{"compound": "GaN (gallium nitride)", "system": "Re on the Ga site, 1 × 10^20 defects per cm^3, each with charge +2 and 2 unpaired electrons, no phonon scattering by free carriers", "method": "PBEsol (partly with r²SCAN force constants) + T-matrix and Boltzmann transport", "remark": "the same calculation in r2SCAN missed its lab check on dopants that give free carriers; the defect's scattering is probably a little low; leaves out scattering by the defect's spin or reorientation; from a small supercell, whose images affect the defect strongly", "300 K lattice thermal conductivity k⊥c [W/(m·K)]": 85.3, "lattice contribution to the thermal conductivity in the c direction at 300 K [W/(m·K)]": 79.0}
{"compound": "*AlF2I → *AlFI + *F on Ni2Al3(10-11) (Al-terminated)", "method": "rev-vdW-DF2", "remark": "this method puts whole depositions too far uphill", "energy of reaction with all species adsorbed separately [eV]": 0.32}
{"compound": "reaction Pt(CH3)2(CO)2* → Pt(CH3)2(CO)* + CO* on Si-terminated PtSi(011) (axes b < a < c) precovered with 5.7 Cl per nm²", "system": "slab cell with a surface area of 1.58 nm²", "method": "RPBE//rev-vdW-DF2", "remark": "it binds differently on the clean surface", "change in apparent activation energy relative to the clean surface, both measured from the gas phase [eV]": 1.48}
{"compound": "bare C-type (bixbyite) Y2O3(111)", "system": "etch step CH3Cl(g) → CH3 (on 1 O) + Cl (on 3 Y) (CH3Cl breaking its C-Cl bond), A_cell = 1.94 nm²", "method": "r²SCAN+rVV10", "remark": "not checked against measurements", "initial-state adsorption energy Ead (negative for binding) [eV]": -0.92, "energy of reaction (infinitely separated reactants to product) [eV]": -3.21}
{"compound": "a-SiO2 terminated by OSi(CH3)3 (2.1 nm⁻²) and OH (2.1 nm⁻²)", "system": "surface Si atom (bonded to O and 2 C, and to C of the adsorbate; 1.1 Å below the adsorbate-free surface's top heavy atom) beside reacted 3-hexyne (turned into C7H13 (with CH3 from the slab, on Si)), 0.69 nm⁻² coverage", "method": "HSE06 ΔSCF on r²SCAN+rVV10 geometries", "remark": "its lab check passed, but had no case like this; one small patch, and a learned potential made the glass; the surface is metastable, as it has a lower form; other products may be lower", "Si 2p3/2 binding energy (referenced to the vacuum level of the adsorbate-free surface, calibrated to one measured line) [eV]": 105.59, "binding energy offset of the silicon 2p3/2 photoemission peak from the substrate's own peak [eV]": -2.83}
{"compound": "Al(111) with adsorbed CO2 and no other surface species or termination layer", "system": "coverage 0.91 per nm², reacted: split into O (on Al) and CO (on Al), 1 C-O bond opened", "method": "rev-vdW-DF2", "remark": "the same calculation in r2SCAN+rVV10 missed its lab check; other products may be lower", "E_ads for reactive adsorption from the gas phase (negative if exothermic) [eV]": -1.82}
{"compound": "HfO2:Sc,V (9.38 and 9.38 cat%, respectively) in the monoclinic P21/c phase", "system": "relaxed lattice parameters and positions (zero stress), one Hf26Sc3V3O64 SQS, no configurational averaging", "method": "r²SCAN+rVV10", "mean Bader charge on Sc atoms [e]": 2.11, "mean Bader charge on Hf atoms [e]": 2.72, "mean Bader charge on V atoms [e]": 2.37, "mean Bader charge on O atoms [e]": -1.31}
{"compound": "zircon (ZrSiO4)", "system": "complex of P on the Si site and an O monovacancy, charge 0, spin 1/2, about Cs symmetry, nucleus: Zr with 7 O at 2.15 to 2.29 Å, with the most spin", "method": "hybrid DFT (HSE06)", "local spin population from Voronoi analysis [electrons]": 0.483, "site-projected net spin of s character (PAW sphere) [electrons]": 0.048, "p-projected spin magnetization within the atom's PAW sphere [electrons]": 0.002, "integrated d spin density inside the atomic PAW sphere [electrons]": 0.341, "atomic f spin population ρf (PAW sphere) [electrons]": 0.001}
{"compound": "zinc-blende GaAs", "space_group": "F-43m", "system": "Si on As's site next to Te on As's site, charge 0, Cs symmetry", "method": "DFT (r2SCAN)", "average distance between the defect Si and its 4 neighbouring Ga atoms in a supercell of 64 lattice sites sampled at a single k-point [angstrom]": 2.366, "total spin moment m_spin [μ_B]": 0}
{"compound": "single H substituting for one O in amorphous In–Sb oxide of composition In:Sb = 5:1", "system": "averaged over sites, EF = CBM, ½O2 and ½H2 references", "method": "DFT (r2SCAN)", "remark": "a learned potential made the glass; not checked against measurements", "E_f (q = +1) [eV]": 2.63}
{"compound": "HfZrO4", "space_group": "Pc", "system": "Cr on Hf's site, polar orthorhombic phase, Hf and Zr in alternate (001) planes, charge -1, spin 3/2, about C1 symmetry, nucleus: Hf with 7 O at 2.04 to 2.26 Å, 3.43 Å from the atom with the most spin", "method": "r²SCAN on HSE06 geometries", "remark": "hardly checked against measurements for such a metal; the isotropic part lacks core polarization", "¹⁷⁷Hf Fermi contact hyperfine interaction [MHz]": 1.94, "dipolar ¹⁷⁷Hf hyperfine coupling constant T (A∥ = a_iso + 2T) [MHz]": 0.17}
{"compound": "amorphous In-Ga oxide (In:Ga = 1:2)", "system": "In atom (bonded to 6 O; to 5 O without the defect; 3.29 Å from the defect) at interstitial H (charge -1; as a hydroxyl; nearest metals Ga at 2.3 Å, Ga at 2.4 Å, Ga at 2.6 Å, Ga at 3.0 Å and In at 3.3 Å)", "method": "DFT (r2SCAN)", "remark": "such values missed their lab check, which had only other elements; a learned potential made the glass; metals trap two of the electrons, and in HSE06 such forms are almost never as stable as charge +1", "¹¹⁵In nuclear quadrupole coupling constant (C_Q) [MHz]": -213, "ηQ": 0.42}